Computed values

crystal, system, functional, remark, decimal log of the ratio of uptake rates on TiN(100) and on HfO₂ at 150 °C, decimal log of the ratio of uptake rates on TiN(100) and on HfO₂ at 250 °C, decimal log of the ratio of uptake rates on TiN(100) and on HfO₂ at 350 °C
bare TiN(100) versus amorphous HfO₂ with 6.7 OH per nm², "initial uptake of tetrakis(dimethylamido)hafnium after the inhibitor 3-hexyne (100 Pa; a full layer wherever it stays), precursor pressure at the surface 10 Pa", transition-state theory on rev-vdW-DF2//r²SCAN+rVV10 (no better than guessing on published processes), "this method missed its lab check on sticking probabilities; first steps on ideal surfaces, not a film's selectivity; one patch of a glass that a learned potential made; this approach missed its lab check on selectivity; uptake on TiN(100) is rough", 0.0, 0.0, -20.6